Calculated properties

SrSn2O3 (space group No. 14) (temperature: 600, bands: hse06, carriers: holes, doping: 19) was studied in perturbation theory (r2SCAN), where its high-frequency dielectric constant used as input to AMSET equals 5.1.